At the LAK on r²SCAN geometries level, an O atom (bonded to 2 In and 1 Ga; 2.56 Å from the defect) at interstitial H (charge +1; as a hydroxyl; nearest metals Zn at 2.3 Å, Zn at 2.4 Å, In at 2.5 Å, Ga at 2.7 Å and Ga at 3.4 Å) in low-density amorphous InGaZnO4 (5.53 g/cm³) (remark: such values missed their lab check; a learned potential made the glass) shows a quadrupole coupling C_Q of ¹⁷O of 4.11 MHz.